We ran r2SCAN on Mn3 Ni1 Zr2 (space group R-3m) and found that its mean spins with what they induce (Mn) is 2.46 μB.

When Cu3 Ir1 La6 O16 Sr2 (space group C2/m) is calculated with r2SCAN, the mean spins with what they induce (Ir) is 1.06 μB.

When In4 Ti2 Zr1 (space group I4/mmm) is calculated with r2SCAN, the mean spins with what they induce (Ti) is 0.70 μB.

We ran r²SCAN+U on F6 Mn1 Zn2 (space group R3) and found that its mean spins with what they induce (Mn) is 5 μB.

When Cl5 Ni1 Tl2 (space group P4/mmm) is calculated with r²SCAN+U+rVV10, the mean spins with what they induce (Ni) is 1 μB.

We ran r2SCAN on KBa3RuO6 (space group R-3c) and found that its mean spins with what they induce (Ru) is 3 μB.

We ran r²SCAN+U on Ba4CrSn3O12 (space group Im-3m) and found that its mean spins with what they induce (Cr) is 2 μB.

We ran r²SCAN+U on H4 O9 P2 V1 (space group P4/ncc) and found that its mean spins with what they induce (V) is 1 μB.

When AgPbF6 (space group P-1) is calculated with r2SCAN, the mean spins with what they induce (Ag) is 1 μB.

We ran r²SCAN+U on Cl4 Cr1 Li2 (space group C2/m) and found that its mean spins with what they induce (Cr) is 4 μB.

We ran r2SCAN on Cs1 Mn1 Te2 (space group C2/m) and found that its mean spins with what they induce (Mn) is 3.86 μB.

When Cr2 Mn1 V1 (space group I4/mmm) is calculated with r2SCAN (remark: may be wrong, to judge by measurements), the mean spins with what they induce (V) is 2.24 μB and the mean spins with what they induce (Mn) is 2.91 μB.